| formula | symmetry | method | density of states within about 0.2 eV of the Fermi level [states/eV per atom] |
|---|---|---|---|
| PtBaSi₃ | I4mm | TM | 0.325 |